DFT results

Compound & Symmetry & Case & Functional & Remark & Result \\
\hline
LaAgOS & P4/nmm & Ag vacancy & DD-RSH-CAM & The perfect crystal gains by a distortion that a defect or a carrier set off in another calculation, so it is probably unstable at 0 K, and these numbers are for the undistorted form & E(0/−) - E$_{VBM}$ 0.02 eV; E$_{CBM}$ - E(0/−) 2.79 eV \\
BaCaGa4O8 & Imm2 & (010) surface, ending in BaCaO2 over Ga2O3, from the bulk band edges & r²SCAN & - & ionization energy 5.3 eV \\
HgCd3Se4 & Pmn21 & Se vacancy, site 2a at 0 0.83 0.13 & DD-RSH-CAM & further charges may be stable & E(2+/0) - E$_{VBM}$ 1.11 eV; E$_{CBM}$ - E(2+/0) 0.45 eV \\
O$_{14}$Pb$_{5}$Ti$_{5}$ & P1 & F replacing O ($\mathrm{F_{O}}$), 1a position (0.42, 0.78, 0.89), optimal growth conditions for forming this defect & r2SCAN with HSE06 band edges & further charges may be stable & defect formation enthalpy with the Fermi energy at midgap 1.05 eV \\
SrAg$_2$GeSi(101) surface & I4mm, #107 & terminated by Ag over Ge & r²SCAN & - & work function Φ 4.7 eV \\
BaCaCrF$_{7}$ & P2/c & (111) facet, terminated by 4 F, with 3 F beneath & r2SCAN+U & - & E$_{SS}$ − E$_{V}$ (filled surface states) 0.59 eV; depth of empty surface states below the conduction band minimum 1.33 eV; tensile surface stress τ averaged over in-plane directions 0.9 N/m \\
Ag$_{2}$S$_{3}$Te & Cc & Cl replacing S ($\mathrm{Cl_{S}}$), 4a position with (x, y, z) = (0.26, 0.46, 0.68) & r2SCAN with HSE06 band edges & - & no-phonon line energy for electron trapping by the defect in charge state +1 1.19 eV; relaxation energy for electron capture in charge state +1 0.59 eV; avg. phonon energy (e⁻ capture at q = +1) 20 meV; Huang–Rhys factor S (lower bound, electron capture, q = +1) 30.0; configuration-coordinate crossing-point barrier for electron capture by the +1 charge state 0.15 eV; emission peak energy for radiative electron capture in charge state +1 0.59 eV \\
wurtzite AlN & P6$_{3}$mc & pair made of Sc replacing Al and C replacing N ($\mathrm{Sc_{Al}}$–$\mathrm{C_{N}}$) & PBE0 & - & binding energy for $\mathrm{C_{N}}^{•••}$ + $\mathrm{Sc_{Al}}^{×}$ ⇌ ($\mathrm{C_{N}}$-$\mathrm{Sc_{Al}}$)$^{•••}$ (energy cost of separating the pair) 0.84 eV; binding energy for $\mathrm{C_{N}}^{×}$ + $\mathrm{Sc_{Al}}^{×}$ ⇌ ($\mathrm{C_{N}}$-$\mathrm{Sc_{Al}}$)$^{×}$ (energy cost of separating the pair) 0.43 eV; binding energy for $\mathrm{C_{N}}$′ + $\mathrm{Sc_{Al}}^{×}$ ⇌ ($\mathrm{C_{N}}$-$\mathrm{Sc_{Al}}$)′ (energy cost of separating the pair) -0.07 eV \\
AgBaLaSSe$_{2}$ & Cmcm & (130) facet, Ag-terminated, with BaS beneath, from the bulk band edges & HSE & - & CBM depth below vacuum 2.6 eV \\
LaTe0.5Bi0.5 & Fm-3m & random alloy & r2SCAN+rVV10 & - & average lanthanum–tellurium nearest-neighbour (NN) separation 3.27 Å; average lanthanum–bismuth nearest-neighbour (NN) separation 3.27 Å \\
Sr8PtSi2O14 & C2 & Sr on Pt's site, in the growth that favours it most & r2SCAN with HSE06 band edges & further charges may be stable & defect formation enthalpy with the Fermi energy at midgap 2.53 eV \\
Ba2MgMoO6 & Fm-3m & O vacancy & r2SCAN with HSE06 band edges & further charges may be stable & ZPL for capture of a valence-band hole (initial charge state +1) 2.48 eV; Franck-Condon shift d$_{FC}$ for capture of a hole by a center of charge +1 0.91 eV; average phonon energy ⟨ħω⟩ for hole trapping at a defect of charge +1 72 meV; Huang–Rhys factor (lower bound) for hole capture in the +1 charge state 12.8; classical activation barrier to radiationless hole capture at a centre of charge +1 0.67 eV; E$_{em}$ (radiative h⁺ capture, initial charge +1) 1.57 eV \\